Calculated properties

We ran vdW-DF-cx on tetragonal Al2Sr3Se6 (space group I4/mmm) and found that its density of states within about 0.4 eV of the Fermi energy is 0.118 states/eV per atom.
When cubic In4Rh3Ir (space group Im-3m) is calculated with TM, the density of states within about 0.4 eV of the Fermi energy is 0.470 states/eV per atom and the formation energy referenced to the Pm-3m phases of RhIn and IrIn is -5.747 meV/atom.
When monoclinic PbSc4Ge3 (space group Cm) is calculated with DFT-r2SCAN, the density of states within about 0.4 eV of the Fermi energy is 0.506 states/eV per atom, the highest Γ-point phonon frequency of the simulation cell is 272.8 cm-1 and the formation energy referenced to the Cmcm phases of ScPb and ScGe is 67.18 meV/atom.
We ran r2SCAN+SOC on tetragonal VTa2C3 (space group P4/nmm) (with the lattice vectors of Ta2NbC3) and found that its density of states within about 0.4 eV of the Fermi energy is 0.442 states/eV per atom.
When orthorhombic TiYB4 (space group Pmma) ((2+2) SL) is calculated with DFT-r2SCAN, the density of states within about 0.4 eV of the Fermi energy is 0.235 states/eV per atom.
We ran HSE12s on monoclinic PbTi10Si (space group C2/m) and found that its density of states within about 0.4 eV of the Fermi energy is 0.756 states/eV per atom.
We ran DFT-PBEsol on orthorhombic AuAg3Pd4Sc4 (space group Imm2) and found that its density of states within about 0.4 eV of the Fermi energy is 0.545 states/eV per atom, its highest Γ-point phonon frequency of the simulation cell is 244.2 cm-1 and its formation energy referenced to the I4mm phases of ScPdAg and ScPdAu is -3.762 meV/atom.
We ran TM on hexagonal GaFe3Si2 (space group P6/mmm) ((0001) in-plane biaxial strain of -1.6%) and found that its density of states within about 0.4 eV of the Fermi energy is 0.409 states/eV per atom and its highest spin magnetic moment among all atomic sites is 1.625 μB.
When tetragonal Pt4VTa3 (space group I4/mmm) is calculated with DFT-r2SCAN, the density of states within about 0.4 eV of the Fermi energy is 0.608 states/eV per atom, the highest Γ-point phonon frequency of the simulation cell is 230.2 cm-1 and the formation energy referenced to the P4/mmm phases of VPt and TaPt is 5.926 meV/atom.
When hexagonal close-packed osmium is calculated with WC (remark: doubtful), the density of states within about 0.4 eV of the Fermi energy is 0.578 states/eV per atom.
We ran r2SCAN+D3(BJ)-ATM on tetragonal ZnPtRhV (space group I-4m2) and found that its density of states within about 0.4 eV of the Fermi energy is 0.586 states/eV per atom, its near-E_F spin polarization is 36.70 % and its highest spin magnetic moment among all atomic sites is 0.931 μB.
When tetragonal Sn3V4Zr4Ge (space group I4mm) is calculated with DFT-r2SCAN, the density of states within about 0.4 eV of the Fermi energy is 0.534 states/eV per atom, the arithmetic mean of the Voigt and Reuss shear moduli is 37.30 GPa, the VRH Young's modulus is 102.3 GPa, the highest Γ-point phonon frequency of the simulation cell is 284.2 cm-1, the formation energy referenced to the P4/nmm phases of ZrVSn and ZrVGe is 16.11 meV/atom and the Poisson's ratio (Voigt–Reuss–Hill average) is 0.372.
We ran DFT-PBEsol on trigonal Cu3Mg3S4Te2 (space group P3m1) (at 2 GPa) and found that its density of states within about 0.4 eV of the Fermi energy is 0.522 states/eV per atom.
We ran N12 on AlB2-type TiB2 (space group P6/mmm) and found that its density of states within about 0.4 eV of the Fermi energy is 0.144 states/eV per atom, its Drude plasma energy ħω_p averaged over directions is 3.497 eV, its free-carrier plasma energy in the ab plane is 3.601 eV, its orientationally averaged ρλ figure of merit is 23.09 10⁻¹⁶ Ω m², its (ρλ)_ab is 21.29 10⁻¹⁶ Ω m² and its c-axis resistivity scaling figure of merit (ρ_0λ) is 27.79 10⁻¹⁶ Ω m².
When monoclinic PbSnIn8 (space group C2/m) is calculated with rev-vdW-DF2, the density of states within about 0.4 eV of the Fermi energy is 0.469 states/eV per atom.
When ZrSc2Pt3Pd3In3 (space group Imm2) is calculated with DFT-PBEsol, the density of states within about 0.4 eV of the Fermi energy is 0.515 states/eV per atom, the arithmetic mean of the Voigt and Reuss shear moduli is 38.15 GPa, the VRH Young's modulus is 105.8 GPa, the highest Γ-point phonon frequency of the simulation cell is 226.5 cm-1, the Poisson's ratio (Voigt–Reuss–Hill average) is 0.386 and the polycrystalline P-wave velocity is 4.235 km s⁻¹.
We ran DFT (LDA) on tetragonal Mo4SiGe (space group I422) and found that its density of states within about 0.4 eV of the Fermi energy is 0.776 states/eV per atom.
We ran DFT-HSE06 on orthorhombic SnAu2Ni2Ag (space group Imm2) and found that its density of states within about 0.4 eV of the Fermi energy is 0.481 states/eV per atom and its highest Γ-point phonon frequency of the simulation cell is 276.9 cm-1.
We ran N12 on AlTa3C2 MAX phase (+0.5% [1-100] uniaxial strain) and found that its density of states within about 0.4 eV of the Fermi energy is 0.204 states/eV per atom.
We ran optB88-vdW on Co5NiAl2 (space group I4/mmm) and found that its density of states within about 0.4 eV of the Fermi energy is 1.365 states/eV per atom, its near-E_F spin polarization is -63.28 % and its highest spin magnetic moment among all atomic sites is 1.316 μB.
When hexagonal WMo5H6 (space group P-62m) is calculated with DFT-HSE06, the density of states within about 0.4 eV of the Fermi energy is 0.340 states/eV per atom, the arithmetic mean of the Voigt and Reuss shear moduli is 161.2 GPa, the VRH Young's modulus is 409.6 GPa, the highest Γ-point phonon frequency of the simulation cell is 1119 cm-1, the formation energy referenced to the P63/mmc phases of WH and MoH is -1.498 meV/atom and the Poisson's ratio (Voigt–Reuss–Hill average) is 0.270.
We ran DFT-r2SCAN on trigonal Pb7Ge4Si (space group P3m1) and found that its density of states within about 0.4 eV of the Fermi energy is 0.328 states/eV per atom.
We ran optPBE-vdW on tetragonal Ni2PtPdGeSi (space group P4mm) and found that its density of states within about 0.4 eV of the Fermi energy is 0.245 states/eV per atom and its formation energy referenced to the P4mm phases of Pt2Ni2GeSi and Pd2Ni2GeSi is -9.931 meV/atom.
We ran HSE03 on LiMgAu2 (space group Cmmm) and found that its density of states within about 0.4 eV of the Fermi energy is 0.251 states/eV per atom.
We ran DFT-HSE06 on tetragonal PdRuSi (space group P4/nmm) (remark: doubtful: it relaxed to a cell whose proportions differ from the given one's by over 8%) and found that its density of states within about 0.4 eV of the Fermi energy is 0.466 states/eV per atom.
When monoclinic Pt2NbTaS6Se2 (space group Cm) ((001) in-plane biaxial strain of -3%) is calculated with HSE06+D3(BJ), the density of states within about 0.4 eV of the Fermi energy is 0.232 states/eV per atom, the energy difference ΔE with respect to the unstrained lattice is 15.28 meV/atom and the mean in-plane stress (negative in compression) is -4.656 GPa.
We ran r2SCAN+SOC on cubic Sn3Rh4Nb4Sb (space group P-43m) ((111) in-plane biaxial strain of +0.5%) and found that its density of states within about 0.4 eV of the Fermi energy is 0.869 states/eV per atom, its energy difference ΔE with respect to the unstrained lattice is 0.795 meV/atom and its mean in-plane stress (negative in compression) is 1.281 GPa.
When monoclinic La6As2SbBi3 (space group C2/m) is calculated with DFT-PBEsol, the density of states within about 0.4 eV of the Fermi energy is 0.239 states/eV per atom.
We ran DFT-PBEsol on trigonal AlGa5N4Sb2 (space group P3m1) (remark: doubtful) and found that its density of states within about 0.4 eV of the Fermi energy is 0.227 states/eV per atom.
We ran DFT-r2SCAN on monoclinic AgZnPd4Pt4 (space group C2/m) and found that its density of states within about 0.4 eV of the Fermi energy is 1.132 states/eV per atom, its highest Γ-point phonon frequency of the simulation cell is 211.5 cm-1 and its formation energy referenced to the Immm phases of Pt2Pd2Zn and Pt2Pd2Ag is 1.999 meV/atom.
We ran DFT-HSE06 on rhombohedral Ag6Ca3SrGe2 (space group R3m) and found that its density of states within about 0.4 eV of the Fermi energy is 0.325 states/eV per atom.
When tetragonal AgCuAu2Sc2 (space group I4/mmm) is calculated with DFT-PBEsol, the density of states within about 0.4 eV of the Fermi energy is 0.366 states/eV per atom.